formula	system	method	remark	solution energy at the saddle point of the lowest-barrier hop, relative to bulk Bi [eV]
bismuth interstitial in amorphous Ni60Nb40	starting positions at the largest voids, after relaxation, mean over sites	r2SCAN meta-GGA	not checked against measurements; a learned potential made the glass; some hops end in hardly any well	3.48